formula  symmetry  system  theory  remark  result
clean InP(110) surface  -  reaction CBr4(g) → CBr3* + Br* (dissociative adsorption; CBr3 goes to the P atom and Br to the In atom) at two top atoms that surface each other across a trough (bare In and bare P), in-plane supercell area 1.47 nm²  r2SCAN+rVV10  this method missed its lab check on barriers; other bonds change too  reverse reaction barrier 1.89 eV
β-LiPb  Pm-3m  -  DFT-PBEsol  not checked against measurements; the lattice has imaginary phonons at 295 K in one or more functionals  Fermi surface area (both spin channels included) 36.8 Å⁻²; mean Fermi velocity v_F 14.8 ×10⁵ m/s; electronic density of states at the Fermi energy, N(E_F) 0.340 states/(eV atom)
InGaZnO4 in the amorphous phase  -  In atom (neighbours O at 2.08, 2.08, 2.09, 2.12 and 2.28 Å; nearest metal Ga at 3.00 Å; 2.53 Å from the defect) at an O vacancy holding two H (charge +1; as two H on metals; the missing O was bonded to 3 In and 1 Zn; nearest metals Zn at 1.7 Å, In at 2.3 Å, In at 2.3 Å, In at 2.5 Å and Zn at 3.0 Å)  LAK on r2SCAN geometries  a learned potential made the glass; the structure isn't a minimum in HSE06; this form is never the stable one in HSE06  s contribution to the local spin moment in the PAW sphere -0.001 electrons; atomic p spin population (PAW sphere) -0.001 electrons; net spin of d character in the atom's projector augmented-wave sphere 0.001 electrons
an adatom of O on free-standing monolayer InSe  -  -  r2SCAN+rVV10  the same atoms are lower as another defect; not checked against measurements  binding energy of the free neutral atom to the sheet (positive if bound) 2.85 eV
pseudomorphic Fe/Cu(110)  -  -  RPBE  the same calculation in r2SCAN+rVV10 missed its lab check on wetting  ΔE per atom for adding monolayer 1 from unstrained bulk metal (< 0 for wetting) 0.81 eV; energy per atom to add ML 2, referenced to strain-free bulk metal -0.04 eV; energy per atom to add ML 3, referenced to strain-free bulk metal 0.09 eV; change in surface energy on adding the first monolayer, relative to the bulk metal 1.37 J/m2; E_b(1 ML) = (E_slab + N E_atom − E_ML/slab)/N 3.45 eV; burial energy per atom of the first monolayer, below the substrate's top layer -0.30 eV
SiH2I2 adsorbed on amorphous SiO2 with 4.1 OH per nm²  -  coverage 0.69 per nm², intact  r2SCAN+rVV10  one small patch, and a learned potential made the glass; the surface is metastable, as it has a lower form  smallest H-acceptor separation among surface-donated O-H···I hydrogen bonds 2.62 angstrom; largest change in I–Si bond distance upon adsorption 0.054 angstrom; largest change in Si–H bond distance upon adsorption -0.004 angstrom
fragmentation of adsorbed Ta(C2H4)(CH3)3Cl into Ta(CH3)3Cl and C2H4 adspecies on Al-terminated Al3Ta(110)  -  -  optB88-vdW//rev-vdW-DF2  this method puts whole depositions too far uphill  reaction energy for separately adsorbed reactants and products -0.60 eV
clean RuAl(110)  -  B atom (bonded to 3 F, and to 2 Ru of the surface) of intact adsorbed BF3, at a coverage of 1.00/nm²  r2SCAN on r2SCAN+rVV10 geometries  -  ground-state Bader charge of B 1.88 e; Bader charge on core-ionised B, counting the hole's positive charge 1.47 e; Bader electrons gained by the adsorbate upon core-hole creation (overestimates the charge transfer) 0.88
a-Si3N4 surface at coverages of 4.3 nm⁻² for NH2 and 4.3 nm⁻² for NH  -  surface N atom (bonded to 2 H and Si, and to Zr of the adsorbate; 0.1 Å above the adsorbate-free surface's top heavy atom) beside intact adsorbed ZrCl4, at a coverage of 0.86/nm²  r2SCAN ΔSCF on r2SCAN+rVV10 geometries  its lab check passed, but had no case like this; one small patch, and a learned potential made the glass; the surface is metastable, as it has a lower form  N 1s binding energy (referenced to the vacuum level of the adsorbate-free surface, calibrated to one measured line) 403.32 eV; nitrogen 1s core-electron binding energy shift (ΔCEBE) from the same level in the substrate 2.30 eV; initial-state contribution to the substrate-referenced nitrogen 1s binding-energy shift 1.68 eV; core-hole screening contribution to the N 1s BE shift relative to the substrate signal 0.62 eV
reaction Me-amd* + O* → CH3NC(CH3)NCH2* + OH* on Ru(10-15)  -  Me-amd: N,N'-dimethylacetamidinate  harmonic transition-state theory on RPBE//rev-vdW-DF2  -  200 °C forward rate constant per site at unit coverages, log10(k/s⁻¹) -6.9; 300 °C forward rate constant per site at unit coverages, log10(k/s⁻¹) -3.6; 400 °C forward rate constant per site at unit coverages, log10(k/s⁻¹) -1.2; log10 of the reverse rate coefficient in s⁻¹ per surface site at 300 °C, for unit coverages of the reacting species -1.9
amorphous In-Ga oxide (In:Ga = 2:1)  -  In atom (bonded to 6 O at 2.10 to 2.43 Å) (the lower in coupling of 2 such), defect-free, quenched sample 1  HSE06 on r2SCAN geometries  such values missed their lab check, which had only other elements; a learned potential made the glass  C_Q (e²qQ/h) of ¹¹⁵In -278 MHz
otherwise H-terminated Si(001)-(2×1) with a top layer of Ge  -  reaction PHC(CH3)3* → PH2* + CH2C(CH3)2(g) (β-hydride elimination; the group's β H atom goes to the P atom that bore the alkyl) at the two atoms of one dimer (Ge-PHC(CH3)3 and Ge-H), in-plane supercell area 2.36 nm²  HSE06-D3(BJ)//r2SCAN+rVV10  not checked against measurements  reaction energy with products at infinite separation 1.23 eV; reaction energy with products still adsorbed 0.98 eV; energy of desorption of the gaseous product 0.25 eV
amorphous In-Ga-Zn-O (In:Ga:Zn = 3:1:1)  -  O atom (neighbours Zn at 1.95 Å (which has 4 O), Zn at 1.98 Å (3 O), Zn at 2.03 Å (4 O), Zn at 2.11 Å (4 O); 2.7 Å from the defect) at an O vacancy holding two H (charge +1; as two H on metals; the missing O was bonded to 1 In and 3 Zn; nearest metals Zn at 2.0 Å, Zn at 2.1 Å, In at 2.2 Å, Zn at 2.8 Å and Zn at 3.3 Å)  LAK on r2SCAN geometries  a learned potential made the glass; the structure isn't a minimum in HSE06; this form is never the stable one in HSE06  ¹⁷O isotropic hyperfine coupling constant -17.5 MHz; smallest-magnitude ¹⁷O A-tensor principal component -2.6 MHz; intermediate-magnitude principal value of the ¹⁷O hyperfine tensor -2.7 MHz; principal ¹⁷O hyperfine coupling constant of largest magnitude -47.1 MHz
reaction AlH2(iPr-amd)* → AlH2* + iPr-amd* on Al-terminated θ-CuAl2(001)  -  iPr-amd: N,N'-diisopropylacetamidinate  rev-vdW-DF2  this method missed its lab check; the barrier may be too low, as DFT didn't follow the whole path; DFT didn't follow the whole path  transition-state energy relative to the adsorbed reactant 0.82 eV; saddle-point energy with respect to the gaseous reactant -1.03 eV
hydroxylated ZrO2 (monoclinic) (-111), 4.5 bridging OH/nm^2  -  reaction O-H* + SiH2(NEt2)2 → O-SiH2(NEt2)* + HNEt2 (first ligand exchange), in-plane supercell area 1.33 nm²  r2SCAN+rVV10  this method missed its lab check on barriers; a higher saddle may lie on the way  energy barrier measured from the adsorbed state 0.38 eV; ΔE‡ measured from the infinitely separated reactants -1.49 eV; effective energy barrier including the desorption step (largest climb from any state to any later state) 1.31 eV
baddeleyite-type HfO2  -  point defect Na_Hf, lowest formation energy configuration for each q  DD-r2SCAN  not checked against measurements  defect relaxation volume in charge state -3 at E_F = E_VBM 10.4 Å³; V_rel (q = -3, E_F = CBM) 6.6 Å³; dE_f/dε_∥ ((001) biaxial strain, tension positive, charge state -3, E_F = E_VBM) -231 meV/%; ∂E_form/∂ε for [100] uniaxial loading with free lateral relaxation, tensile strain positive, charge -3, Fermi energy at the VBM -177 meV/%
Mo(HCl)(NH)Cl3/β-Mo2N(001) (mixed Mo/N termination)  -  -  rev-vdW-DF2  -  shortest adsorbate-surface Mo-Mo bond length 2.83 angstrom; shortest Cl–Mo bond length between adsorbate and surface 2.46 angstrom; shortest N–Mo bond length between adsorbate and surface 2.01 angstrom; r_max(Mo–Cl), adsorbate-internal bonds 2.73 angstrom; intramolecular Cl–H bond length of the adsorbed species 1.30 angstrom; intramolecular Mo–N bond length of the adsorbed species 1.88 angstrom
gas-phase reaction Al(NH2)2(NMe2) → Al(NH2)(NMe2) + NH2  -  -  ωB97M-V//PBE0-D3(BJ)  not checked against measurements  ΔH_diss(298 K) of the bond 458.9 kJ mol⁻¹; ΔG_r at 298 K and 1 bar 411 kJ mol⁻¹; ΔG_r at 500 K and 1 bar 379 kJ mol⁻¹; ΔG_r at 700 K and 1 bar 347 kJ mol⁻¹
amorphous In-Ga-Zn-O (In:Ga:Zn = 2:2:1)  -  In atom (bonded to 6 O at 2.10 to 2.41 Å), defect-free, melt-quenched sample 8  DFT (r2SCAN)  such values missed their lab check, which had only other elements; a learned potential made the glass; the sign means little, as η is near 1  C_Q (e²qQ/h) of ¹¹⁵In -138 MHz; η (EFG) 0.97
amorphous phase of Cu80Si20  -  melt-quench model, fixed atomic positions  LDA + Kubo-Greenwood on PBEsol geometries  the same calculation in r2SCAN missed its lab check on glasses; over 15% unsure, as the sampled cells differ; a learned potential made the glass  residual resistivity 87.8 μΩ·cm
IrI2 adsorbate on Ir(111)  -  -  r2SCAN+rVV10//rev-vdW-DF2  the same calculation in rev-vdW-DF2 missed its lab check  formation energy relative to Ir(s), HI(g) and H2(g) -2.60 eV
isolated neutral Ni–Ge atom pair  -  lowest state found, E_int/V_nn, with V_nn the nuclear repulsion energy  scalar-relativistic r2SCAN  not checked against measurements  screening function Φ(R = 0.25 Å) 0.180; screening function Φ(R = 0.3 Å) 0.141; screening function Φ(R = 0.35 Å) 0.111; screening function Φ(R = 0.4 Å) 0.0856; screening function Φ(R = 0.45 Å) 0.0669; screening function Φ(R = 0.5 Å) 0.0535
reaction AlH(N(CH3)2)2* → Al(N(CH3)2)2* + H* on Al/Sc-terminated Al3Sc(111)  -  -  r2SCAN+rVV10//rev-vdW-DF2  this method puts whole depositions too far uphill  reaction energy for separately adsorbed reactants and products -0.19 eV
an isolated pair of neutral K and Zr atoms  -  lowest electronic state found, relative to the separate atoms  scalar-relativistic MP2  not checked against measurements  interaction energy at a separation of 2.6 Å 0.334 eV; interaction energy at a separation of 2.8 Å 0.041 eV
amorphous oxide of Ga and Zn in the atomic ratio 1:1  -  Ga atom (neighbours O at 1.83, 1.84 and 1.96 Å; nearest metal Zn at 3.02 Å; 1.87 Å from the defect) with the most spin in its sphere at an O vacancy (charge +1; the missing O was bonded to 2 Ga and 1 Zn; nearest metals Ga at 1.9 Å, Zn at 1.9 Å, Ga at 2.5 Å, Zn at 3.0 Å and Ga at 3.4 Å)  HSE06 on r2SCAN geometries  a learned potential made the glass; this form is never the stable one in HSE06  s contribution to the local spin moment in the PAW sphere 0.094 electrons; atomic p spin population (PAW sphere) 0.104 electrons; net spin of d character in the atom's projector augmented-wave sphere 0.011 electrons
polar orthorhombic (Pca21) ZrO2 with Lu on 3.12% of the cation sites and Nb on 3.12% of the cation sites  -  stress-free, one quasi-random Zr30LuNbO64 cell, lowest unconstrained path found for polarization reversal in 32 formula units  DFT (LDA)  not checked against measurements  ΔE_sw (switching barrier) 30.8 meV per formula unit
hydrogenated amorphous silicon carbonitride (a-SiCN:H, 39 at.% H, Si36N22C28H54 cell)  -  one triplet O2 molecule, at one supercell's bottleneck, with a closest O–H contact of 2.09 Å and its centre 2.02 Å from the nearest atom of the empty host  transition-state theory on r2SCAN+rVV10  not checked against measurements; the glass is a bond-switching model; the search can miss sites where the gas takes an electron or reacts; uncertain by an order of magnitude or more; a real film may be far more permeable  common logarithm of that cell's permeation coefficient in mol/(m s Pa) for a dilute gas at 25 °C -19.4; common logarithm of that cell's permeation coefficient in mol/(m s Pa) for a dilute gas at 200 °C -17.7; common logarithm of that cell's permeation coefficient in mol/(m s Pa) for a dilute gas at 400 °C -16.8
a-Ta2O5 (4.7 OH/nm²)  -  reaction O-H* + Hf(MeCp)2Me(OMe) → O-Hf(MeCp)2(OMe)* + CH4 (Hf(MeCp)2Me(OMe) = methoxo(methyl)bis(methylcyclopentadienyl)hafnium), 10 Pa gas pressure, 1.27 nm² cell  transition-state theory on ωB97M-V//r2SCAN+rVV10  not checked against measurements; one patch of a glass that a learned potential made; the slab has a lower form  E_A (Arrhenius) for volatile product desorption at 250 °C 0.12 eV; common logarithm of k_des in s⁻¹ for the volatile product at 250 °C 12.1
Ni  Fm-3m  cadmium impurity atom on the (111) facet, substitutional Cd on a first-layer Ni site at the terrace center, unreconstructed (557) with {100}-microfaceted (A) steps, terrace width 12.0 Å, Cd spacing 7.3 Å parallel to the step  RPBE on rescaled PBEsol geometries  -  μ(Cd) 0.0 μ_B
wurtzite GaN alloyed with Zn and Zr at 25% and 25% of the cation sites, respectively  -  zero pressure, one Ga24Zn12Zr12N48 SQS  hybrid DFT (HSE06)  this method missed its lab check  calculated energy gap (counting any defect levels) 2.64 eV
amorphous In-Ga-Zn oxide (In:Ga:Zn = 10:1:1)  -  O atom (bonded to 3 In and 1 Zn; 3.42 Å from the defect) at an O vacancy (charge 0; the missing O was bonded to 3 In; nearest metals In at 1.5 Å, In at 1.9 Å, In at 2.6 Å, In at 3.0 Å and In at 3.5 Å)  HSE06 on r2SCAN geometries  such values missed their lab check; a learned potential made the glass  oxygen-17 quadrupolar coupling C_Q 2.32 MHz
bare Mo(110)  -  inhibitor layer of imidazole (bound by imidazole → C3H3N2* + ½ H2), 1.54 nm² cell  RPBE//r2SCAN+rVV10  r2SCAN+rVV10 missed its lab check on layers' densities and losses  saturation coverage θ_sat (filled until no sites remain or further molecules gain over 2.0 eV less than the first) 5.2 molecules per nm²